Relaxed structures from a DFT study of these cases:
- a Si dangling bond (backed by two Si and one Ge, a centre of the Pb family) with B in place of the Si near the interface of SiO2 on Si0.75Ge0.25(001) strained to Si
- a Si dangling bond (backed by two Si and one Ge, a centre of the Pb family) near the interface of SiO2 on Si0.75Ge0.25(001) strained to Si

They can include metastable forms and reference structures, such as a clean host or a free molecule. Learned potentials proposed many of the starting structures, and made any amorphous part.

A periodic cell (BGe20H5O69Si112, charge -1, net moment 1 μB), relaxed in HSE06:
207
Lattice="10.8886 0 0 0 10.8886 0 0.5327 0.1803 30.2467" pbc="T T T"
O 2.829 8.189 0.171
O 8.331 2.712 0.278
Si 4.42 4.131 0.643
Si 1.669 7.096 0.611
Si 3.946 9.313 0.648
Si 1.293 1.281 0.721
Si 7.254 1.567 0.783
Si 7.478 7.383 0.792
Si 9.165 9.117 0.766
Si 9.446 3.783 0.856
Si 2.834 5.422 1.864
Si 2.826 0.027 1.985
Si 8.335 5.525 1.997
Si 0.112 8.201 1.982
Si 5.597 8.204 1.96
Si 5.687 2.772 2.064
Si 8.303 10.854 2.112
Si 0.062 2.611 2.186
Si 4.223 1.398 3.333
Si 1.523 4.068 3.329
Si 4.223 6.777 3.278
Si 7.011 4.145 3.414
Si 9.72 6.805 3.394
Si 1.487 9.542 3.366
Si 6.871 9.548 3.423
Si 9.63 1.28 3.531
Si 2.894 2.756 4.723
Si 2.893 8.168 4.674
Si 8.316 8.185 4.724
Si 8.329 2.753 4.794
Ge 0.164 5.407 4.774
Ge 5.55 5.444 4.762
Ge 5.524 10.909 4.8
Ge 0.14 10.819 4.854
Ge 1.561 6.826 6.149
Ge 1.542 1.389 6.167
Ge 6.951 1.403 6.191
Si 4.21 4.07 6.172
Si 9.685 4.053 6.193
Ge 6.968 6.834 6.163
Si 4.181 9.492 6.159
Si 9.63 9.471 6.206
Si 8.329 5.422 7.536
Si 0.138 8.148 7.545
Si 2.871 10.864 7.545
Si 0.148 2.72 7.574
Si 5.569 2.752 7.564
Si 2.894 5.437 7.56
Si 5.571 8.187 7.551
Si 8.315 10.877 7.562
Si 4.211 1.37 8.884
Si 9.661 1.36 8.931
Si 1.54 4.06 8.912
Si 6.975 4.074 8.913
Si 4.231 6.819 8.93
Si 9.676 6.784 8.895
Si 1.506 9.504 8.899
Si 6.948 9.525 8.919
Si 8.332 8.153 10.245
Si 2.91 2.726 10.283
Si 8.322 2.734 10.305
Ge 5.601 5.423 10.312
Ge 11.031 5.4 10.287
Si 2.877 8.192 10.291
Ge 5.551 10.9 10.289
Ge 11.026 10.851 10.307
Ge 1.564 1.358 11.697
Ge 6.923 1.401 11.726
Si 4.25 4.038 11.714
Si 9.679 4.053 11.712
Ge 1.547 6.781 11.696
Ge 7.001 6.824 11.717
Si 9.649 9.456 11.67
Si 4.191 9.554 11.703
Si 5.58 8.225 13.022
Si 8.261 10.797 12.995
Si 11.064 2.713 13.054
Si 2.956 5.422 13.076
Si 8.361 5.416 13.106
Si 10.999 8.106 13.053
Si 5.556 2.747 13.196
Si 2.883 10.889 13.158
Si 9.639 1.276 14.25
Si 1.584 4.055 14.403
Si 4.268 6.896 14.4
Si 1.505 9.405 14.388
Si 6.893 9.538 14.444
Si 6.996 4.122 14.508
Si 9.67 6.794 14.5
Si 4.212 1.367 14.607
Si 10.929 10.736 15.587
Si 8.372 2.611 15.692
Ge 11.147 5.437 15.809
Ge 5.806 5.754 15.839
Si 8.267 8.193 15.799
Si 2.992 8.278 15.838
Si 3.045 2.96 15.938
Ge 5.483 10.767 15.996
O 1.086 0.859 16.338
Si 10.091 3.623 16.935
B 4.256 9.362 16.892
Si 7.261 1.098 17.132
Si 4.236 4.598 17.058
Si 1.897 6.626 17.118
Si 9.424 9.735 17.064
Si 0.821 2.017 17.433
O 2.325 2.631 17.432
Ge 6.913 7.218 17.529
O 3.054 5.585 17.637
O 8.382 10.883 17.626
O 5.048 3.965 18.322
H 9.657 3.992 18.294
O 6.835 2.006 18.43
O 1.135 7.197 18.444
Si 5.205 8.68 18.44
O 10.025 8.953 18.378
O 11.206 1.273 18.779
Si 6.346 3.398 19.082
Si 10.658 7.669 19.142
O 7.565 4.473 19.152
O 9.619 6.416 19.174
O 5.826 9.931 19.346
Si 8.035 6.03 19.36
O 4.598 7.664 19.618
Si 10.914 1.277 20.354
O 5.85 3.108 20.582
O 11.043 8.164 20.638
O 9.325 1.22 20.717
O 0.657 2.633 20.93
Si 5.6 10.437 20.859
O 4.612 0.816 21.008
O 7.819 6.317 20.967
O 0.684 10.81 20.965
O 3.254 3.017 21.221
Si 4.528 7.717 21.231
Si 4.705 2.369 21.433
O 7.02 10.902 21.46
O 1.586 4.995 21.649
Si 10.912 9.466 21.578
O 3.03 7.297 21.683
O 4.93 9.219 21.702
Si 8.559 0.266 21.786
Si 1.786 3.378 21.794
O 9.329 9.734 21.814
O 5.519 6.697 22.002
Si 6.992 6.143 22.344
Si 2.335 6.12 22.532
O 6.933 4.598 22.849
O 5.189 2.554 22.972
O 0.739 9.199 22.997
O 8.668 0.945 23.244
O 1.556 2.848 23.3
O 3.481 5.313 23.346
O 1.345 6.741 23.642
O 7.62 6.99 23.588
Si 6.176 3.528 23.803
H 1.995 3.279 24.038
Si 0.622 8.086 24.151
O 9.975 7.736 24.42
O 7.195 2.596 24.641
Si 8.064 1.236 24.698
O 5.309 4.358 24.893
Si 3.911 5.147 24.878
Si 8.536 7.244 24.896
O 7.159 10.851 25.172
O 2.725 4.252 25.542
O 1.279 8.632 25.508
O 4.061 6.591 25.568
O 9.315 1.482 25.697
O 8.701 5.858 25.739
O 7.94 8.409 25.866
O 5.426 8.858 25.981
H 2.781 10.598 26.037
Si 6.87 9.591 26.155
O 0.753 2.712 26.396
Si 2.098 9.446 26.635
Si 4.527 7.684 26.661
Si 10.139 2.26 26.841
Si 2.028 3.596 26.843
O 9.343 3.639 27.183
Si 8.961 5.221 27.203
O 3.209 8.415 27.256
O 3.125 2.659 27.566
O 5.306 4.173 27.66
O 6.919 10.208 27.661
O 1.617 4.797 27.829
O 5.373 6.857 27.781
O 1.07 9.985 27.766
O 10.181 6.042 27.915
O 5.359 1.466 28.001
O 7.599 5.404 28.048
O 10.312 1.197 28.061
Si 4.57 2.851 28.257
Si 6.019 5.474 28.335
Si 6.152 0.253 28.739
Si 0.568 5.548 28.794
Si 11.007 10.8 28.785
O 9.925 9.776 29.433
O 1.378 6.737 29.53
H 7.738 7.318 29.605
O 5.113 10.209 29.56
O 7.219 0.955 29.718
O 4.414 3.161 29.838
O 10.893 4.481 29.857
O 5.779 5.384 29.941
H 2.401 2.416 30.021
O 0.96 0.405 30.065

A periodic cell (BGe20H5O69Si112, charge -2), relaxed in HSE06:
207
Lattice="10.8886 0 0 0 10.8886 0 0.5327 0.1803 30.2467" pbc="T T T"
O 2.835 8.198 0.155
O 8.339 2.717 0.267
Si 1.679 7.109 0.627
Si 1.314 1.296 0.743
Si 4.428 4.136 0.662
Si 3.95 9.315 0.665
Si 7.266 1.579 0.8
Si 7.495 7.395 0.817
Si 9.175 9.124 0.781
Si 9.448 3.783 0.876
Si 2.841 5.428 1.871
Si 2.835 0.026 1.999
Si 8.347 5.526 2.009
Si 0.116 8.209 1.995
Si 5.601 8.213 1.967
Si 5.697 2.782 2.077
Si 8.31 10.856 2.122
Si 0.065 2.611 2.197
Si 4.225 1.412 3.337
Si 1.533 4.067 3.33
Si 4.224 6.793 3.282
Si 7.025 4.151 3.426
Si 9.723 6.814 3.404
Si 1.494 9.543 3.378
Si 6.878 9.55 3.431
Si 9.626 1.29 3.544
Si 2.898 2.762 4.719
Si 2.898 8.169 4.675
Si 8.32 8.189 4.717
Si 8.329 2.762 4.797
Ge 0.161 5.4 4.772
Ge 5.546 5.447 4.761
Ge 5.52 10.909 4.8
Ge 0.137 10.82 4.858
Ge 1.565 6.824 6.149
Ge 1.549 1.395 6.168
Ge 6.955 1.406 6.193
Si 4.208 4.07 6.174
Si 9.683 4.05 6.202
Ge 6.973 6.84 6.163
Si 4.181 9.487 6.162
Si 9.627 9.466 6.206
Si 8.326 5.416 7.533
Si 11.02 8.141 7.535
Si 5.564 8.183 7.545
Si 2.873 10.859 7.537
Si 0.145 2.717 7.57
Si 5.564 2.752 7.556
Si 2.894 5.43 7.556
Si 8.311 10.869 7.556
Si 4.202 1.379 8.871
Si 9.651 1.364 8.918
Si 1.538 4.055 8.906
Si 6.969 4.071 8.906
Si 4.223 6.821 8.922
Si 9.666 6.787 8.889
Si 1.503 9.498 8.884
Si 6.941 9.519 8.913
Si 8.323 8.151 10.239
Si 2.902 2.722 10.279
Si 8.313 2.733 10.295
Ge 5.583 5.414 10.304
Ge 11.017 5.395 10.275
Si 2.869 8.191 10.279
Ge 11.015 10.846 10.289
Ge 5.54 10.901 10.276
Ge 1.553 1.352 11.688
Ge 6.918 1.397 11.718
Si 4.242 4.024 11.716
Si 9.671 4.046 11.705
Ge 1.539 6.777 11.684
Ge 6.992 6.814 11.708
Si 9.645 9.451 11.66
Si 4.182 9.551 11.691
Si 11.055 2.708 13.044
Si 10.988 8.096 13.041
Si 5.57 8.223 13.006
Si 8.261 10.793 12.984
Si 2.951 5.418 13.067
Si 8.351 5.405 13.098
Si 2.871 10.88 13.145
Si 5.546 2.732 13.187
Si 9.628 1.278 14.245
Si 1.576 4.052 14.391
Si 4.261 6.903 14.387
Si 1.486 9.404 14.378
Si 6.886 9.531 14.428
Si 6.981 4.114 14.499
Si 9.657 6.788 14.489
Si 4.194 1.359 14.595
Si 10.913 10.734 15.58
Si 8.355 2.606 15.688
Ge 11.135 5.433 15.8
Ge 5.789 5.749 15.829
Si 8.257 8.19 15.789
Si 2.968 8.274 15.832
Si 3.035 2.956 15.926
Ge 5.476 10.764 15.985
O 1.076 0.832 16.36
B 4.298 9.307 16.85
Si 10.079 3.617 16.926
Si 7.252 1.093 17.13
Si 4.224 4.592 17.052
Si 1.883 6.614 17.114
Si 9.409 9.73 17.055
Si 0.811 2.014 17.426
O 2.315 2.627 17.424
Ge 6.91 7.204 17.513
O 3.041 5.577 17.64
O 8.369 10.875 17.632
O 5.037 3.961 18.32
H 9.656 3.981 18.292
O 6.823 1.997 18.435
O 1.127 7.189 18.446
Si 5.214 8.662 18.44
O 10.016 8.949 18.373
O 11.204 1.291 18.79
Si 6.335 3.393 19.078
Si 10.648 7.667 19.135
O 7.556 4.466 19.157
O 9.609 6.413 19.177
O 5.806 9.93 19.342
Si 8.025 6.025 19.358
O 4.601 7.654 19.622
Si 10.907 1.28 20.36
O 5.839 3.107 20.581
O 11.034 8.164 20.633
O 9.319 1.221 20.721
Si 5.592 10.434 20.857
O 4.607 0.813 21.013
O 0.648 2.629 20.957
O 7.811 6.316 20.967
O 0.677 10.809 20.963
O 3.248 3.011 21.236
Si 4.527 7.711 21.234
Si 4.702 2.367 21.439
O 7.015 10.894 21.453
Si 10.907 9.464 21.575
O 1.583 4.991 21.66
O 3.029 7.29 21.683
O 4.924 9.216 21.702
Si 8.552 0.264 21.788
Si 1.781 3.376 21.813
O 9.325 9.733 21.816
O 5.518 6.697 22.012
Si 6.993 6.142 22.35
Si 2.333 6.119 22.541
O 6.934 4.596 22.85
O 5.194 2.55 22.975
O 0.741 9.199 22.99
O 8.656 0.944 23.244
O 1.558 2.853 23.323
O 3.479 5.314 23.353
O 1.34 6.745 23.643
O 7.623 6.989 23.592
Si 6.177 3.528 23.808
H 1.99 3.291 24.06
Si 0.621 8.094 24.153
O 9.972 7.75 24.413
O 7.197 2.599 24.644
Si 8.07 1.239 24.707
O 5.309 4.359 24.891
Si 3.913 5.154 24.887
Si 8.539 7.249 24.903
O 7.167 10.856 25.184
O 1.283 8.642 25.502
O 2.726 4.266 25.554
O 4.075 6.603 25.56
O 9.331 1.495 25.687
O 8.715 5.866 25.741
O 7.942 8.415 25.869
O 5.431 8.867 25.99
H 2.795 10.595 26.03
Si 6.875 9.599 26.174
O 0.763 2.723 26.4
Si 2.102 9.453 26.637
Si 4.533 7.689 26.669
Si 10.148 2.268 26.845
Si 2.036 3.604 26.861
O 9.345 3.645 27.175
Si 8.972 5.228 27.211
O 3.208 8.414 27.251
O 3.139 2.666 27.566
O 5.317 4.177 27.659
O 6.927 10.215 27.674
O 1.624 4.802 27.844
O 5.378 6.857 27.78
O 1.072 9.998 27.753
O 10.196 6.045 27.913
O 5.37 1.47 28.001
O 7.605 5.414 28.042
O 10.315 1.2 28.054
Si 4.584 2.855 28.267
Si 6.027 5.476 28.347
Si 6.158 0.261 28.76
Si 0.574 5.555 28.816
Si 11.022 10.814 28.793
O 9.947 9.793 29.443
O 1.386 6.746 29.538
H 7.746 7.32 29.631
O 5.115 10.216 29.567
O 7.224 0.97 29.728
O 4.432 3.168 29.842
O 10.888 4.487 29.864
O 5.787 5.386 29.945
O 1.001 0.437 30.04
H 2.424 2.448 30.061
